{"formula": "monoclinic yttrium indium nitride (YIn4N5)", "sg": "C2/m, monoclinic", "xc": "r2SCAN", "mass per unit volume [g/cc]": 7.877, "mean nearest-neighbor separation [Å]": 2.302, "length of lattice vector a [Å]": 11.00, "cell length b [Å]": 3.349, "length of lattice vector c [Å]": 8.123, "∠(a, c) of the conventional cell [degrees]": 119.4}
{"formula": "trigonal Au3RbPI", "sg": "P3m1, trigonal", "xc": "PBEsol", "mass per unit volume [g/cc]": 7.452, "mean nearest-neighbor separation [Å]": 2.590, "length of lattice vector a [Å]": 5.859, "length of lattice vector c [Å]": 6.254, "mean distance d_avg of the 3 nearest atoms from the P site [Å]": 2.305}